DFT results

| Compound | Symmetry | System | Theory | Remark | Result |
|---|---|---|---|---|---|
| Na2HgSnSe4 | I-4, tetragonal | In_Hg defect, 1 out of 4 | r2SCAN | - | ΔE_sub -0.3 eV |
| Ti5Ru2C3 | R-3m, rhombohedral | Ru_Ti[0] defect (site 3 of 3), 40-atom simulation cell, with respect to the elemental phases | SOGGA | doubtful: it includes the strain energy of another functional's geometry | formation energy 1.5 eV |
| SrCaAu2Sn2(11-20) | P-3m1, trigonal | slab thickness = 7.2 Å | PET-OMat-S (machine-learned potential) | - | surface energy per unit area 0.7 J/m² |
| AgBiF4(110) | I41md, tetragonal | slab thickness = 10.8 Å | LDA | - | ionization potential 6.7 eV |
| CaAuP | P63/mmc, hexagonal | Sb_P defect, 1 out of 8 | rVV10 | - | theoretical energy separation between the highest filled and lowest empty states 0.029 eV |
| Nb3Cr3C | Fd-3m | Mo substituting for Nb, 1 in 12 | PET-OMat-S (machine-learned potential) | - | ΔE_sub 0.3 eV |
| Mg3Zn3B2N6 | I4mm, tetragonal | - | r²SCAN+rVV10 | - | median ħω of optical transitions 6.519 eV |
| Na2BSO4F3 | P-1, triclinic | N_O defect (site 2 of 4), dopant: N, 6.25% | PBEsol | - | cell spin magnetic moment 1 μB; max. atomic spin moment ms 0.478 μB |
| HgSe | Pnma, orthorhombic | freestanding sheet, 1 layer thick | SevenNet-l3i5+D3(BJ) (machine-learned potential) | - | cleaving energy 0.5 J/m² |
| chalcopyrite In0.5Ga0.5As | - | - | PET-OMAD-S (machine-learned potential) | - | cell volume per atom 25 Å³ per atom |
| RbI3 | Pnma, orthorhombic | Cs_Rb defect, 1 out of 8 | PBEsol | - | theoretical largest energy gap near the Fermi level 1.761 eV; theoretical energy separation between the highest filled and lowest empty states 1.761 eV |
| Fe2AgS3 | - | (001) thin film, ≈11 Å thick, S → Te substitution at the outermost S sites | PBEsol | doubtful | magnetic moment per atom 0.3 μB/atom |
| Tl2ZnF4 | I4/mmm, tetragonal | - | r2SCAN | - | electron band mass 0.46 m₀ |
| Sc2Zn2O5 | R3m, rhombohedral | V_O[0] defect (site 5 of 5), 36-atom simulation cell, with respect to the elemental phases | PBEsol | - | formation energy 5.2 eV |
| Hf6CuTe2(10-10) | P-62m, hexagonal | slab thickness = 19.5 Å | r2SCAN | - | surface energy per unit area 1.4 J/m² |
| MgRhPdZn(110) | F-43m, cubic | slab thickness = 6.4 Å | r²SCAN+SOC | - | theoretical bandgap energy 0.0 eV |
| NbOBr2 | - | In_Nb defect in a sheet, 1 out of 8 | HSE06 | - | electron affinity χ 5.1 eV |
| K5CoSeO2 | P4/mmm | Sb substituting for Se, 1 in 4 | r2SCAN | - | a 5.355 Å; lattice parameter c 8.802 Å; mean distance between the dopant and its 12 nearest neighbours 3.612 Å; relative change in volume per atom 3.109 % |
| CuAsO4 | I41md | (110) surface, 6.7 Å film | r2SCAN | - | surface energy per unit area 0.5 J/m² |
| B2 TiCo | Pm-3m, cubic | Si_Co defect, 1 out of 16 | PBEsol | doubtful | ΔE_sub -0.3 eV |
| CuPtSb(110) | F-43m, cubic | slab thickness = 8.6 Å | r2SCAN | - | vacuum work function 4.9 eV |
| Y2Pt3NiGe4 | C222 | Gd substituting for Y, 1 in 6 | r2SCAN | - | ΔE_sub 0.1 eV |
| CaV2O5 | P21/m, monoclinic | Se_O defect (next to 3 V), 1 out of 20 | r2SCAN | - | cell spin magnetic moment 0.000 μB; max. atomic spin moment ms 0.774 μB |
| RhBiS | P213, cubic | Pb_Bi defect, 1 out of 8 | HSE06 | - | theoretical largest energy gap near the Fermi level 0.737 eV; theoretical energy separation between the highest filled and lowest empty states 0.000 eV |